DFT results

Calculations on In on Hf's site next to interstitial H in monoclinic HfO2 (P21/c) (charge +1, spin 1/2, about C1 symmetry, nucleus: O with 3 Hf at 2.09 to 2.14 Å and 1 O at 2.32 Å, 2.32 Å from the atom with the most spin) with hybrid DFT (HSE06) yield an isotropic ¹⁷O hyperfine coupling a of -47.5 MHz, an axial ¹⁷O hyperfine coupling b (A∥ = a + 2b) of -50.4 MHz, a quadrupole coupling eQVzz/h of ¹⁷O of -4.70 MHz, a field-gradient asymmetry η of 0.30, a net spin on the atom (in its Voronoi cell) of 0.307 electrons and a net s spin on the atom (in its PAW sphere) of 0.008 electrons.